formula; space group; system; method; remark; result
SiGe₇; No. 25; (100) plane strained biaxially by +1%; GFN1-xTB (tight binding); -; volume 24.3 Å³ per atom
YSc₃In₃N₇; No. 160; -; PET-OMAD-S (machine-learned potential); -; energy of formation -1.07 eV per atom
MnRuPtPd; No. 47; -; DFT (PBE); not the ground state; volume 14.4 Å³ per atom
PbTi2SnO6; P4/mmm; at 6 GPa; DFT (r2SCAN); doubtful; mean electron mass 0.69 electron masses
Ba2PbSnO6; P4/mmm; -; MACE-MPA-0 (machine-learned potential); without LO-TO splitting; top optical phonon 636 cm⁻¹
BaSrVSnO₆; No. 156; -; MACE-MPA-0 (machine-learned potential); -; lowest optical phonon at the zone centre (negative if imaginary) -123.4 cm⁻¹
FeCo2Pt; Pmmm; -; DFT (PBEsol); -; "lattice constant a 2.617 Å; lattice constant b 3.511 Å; lattice constant c 5.202 Å; density 12.81 g/cm³; mean distance to the nearest neighbour 2.473 Å"
Li₄Fe₃NiO₈; No. 166; (0001) plane strained biaxially by -1.2%; PET-OMat-S (machine-learned potential); -; "energy relative to the unstrained cell 2.897 meV/atom; mean in-plane stress, positive in tension -4.261 GPa"
zinc-blende aluminum phosphide; No. 216; (111) plane strained biaxially by +1.6%; WC; -; hole mass (harmonic mean over directions) 0.338 m_e
marcasite-type ruthenium diantimonide; -; under biaxial strain of +1.5% in the (100) plane, other dimensions fixed; DFT (PBE); without LO-TO splitting; top optical phonon 220 cm⁻¹
LaIr₃GeSi; No. 194; -; DFT (r2SCAN); doubtful: it includes the strain energy of another functional's geometry; energy of formation -0.87 eV per atom
Ag₄CuPdIn₂; No. 25; -; DFT (PBE); -; lowest optical phonon at the zone centre (negative if imaginary) 46.18 cm⁻¹